Simulation summary

At the PBEsol level, monoclinic Li$_7$NbAs$_4$ in No. 15 shows a formation enthalpy of -0.66 eV atom⁻¹. According to LDA, cubic thorium dodecaboride in No. 225 (biaxially strained by +1.2% in the (111) plane) has a cell volume per atom of 8.3 A^3/atom.